DFT (PBEsol) run on YMn6Sn2Ge4 in P-6m2, hexagonal (remark: doubtful: it includes the strain energy of another functional's geometry) finished: energy of formation = -0.2 eV per atom